DFT results

Formula & System & Method & Remark & Result \\
\hline
a free-standing (111) film of 5 cation layers cut from polar orthorhombic (Pca21) Hf0.5Zr0.5O2 & polar axis c, Hf and Zr in alternate planes, with 1 HCl taken up on each face per 45 Å² cell & LDA on r2SCAN+rVV10 geometries & not checked against measurements; includes the effect of the field from its faces' net charge & excess energy per surface area (mean of both faces, relative to the crystal and free HCl at 0 K) 0.830 J/m²; energy relative to the bulk monoclinic (P21/c) phase and free HCl at 0 K 278.6 meV per cation; energy change from the bare film (per HCl taken up, negative if favorable) -2.152 eV \\
a free-standing (011) film of 3 cation layers cut from non-polar orthorhombic (Pbcn) ZrO2 & indexed on a 5.0 × 5.6 × 5.2 Å cell, bare & PBEsol in Quantum ESPRESSO on r2SCAN+rVV10 geometries & not checked against measurements; the Pbcn crystal isn't quite a minimum; the film left that phase as it relaxed, and what it became depends on the search & excess energy per surface area (mean of both faces, relative to the crystal) 1.300 J/m² \\
a free-standing (111) film of 5 cation layers cut from polar orthorhombic (Pca21) HfO2 & polar axis c, with 2 × (F⁻ added on the positive face and O replaced by F on the negative face) per 45 Å² cell & PBEsol on r2SCAN+rVV10 geometries & not checked against measurements; includes the effect of the field from its faces' net charge & excess energy per surface area (mean of both faces, relative to the crystal and free HF and H2O at 0 K) 0.444 J/m²; energy relative to the bulk monoclinic (P21/c) phase and free HF and H2O at 0 K 184.5 meV per cation; energy change from the bare film (per pair of charges put on the faces, taking up HF and giving off H2O, negative if favorable) -2.741 eV \\